Simulation summary

anisotropic Eliashberg theory in r2SCAN predicts that La2HgH2 [I4/mmm, tetragonal] has an anisotropic Eliashberg Tc (r2SCAN) of 1.0 K.

r2SCAN meta-GGA predicts that Ca3Zn2 [P4/mbm, tetragonal] has a volumetric mass density of 2.91 g cm⁻³, an energy relative to competing phases of 3 meV/atom, an atomization energy per atom of 2.04 eV atom⁻¹ and a D(EF) of 0.71 per eV per atom.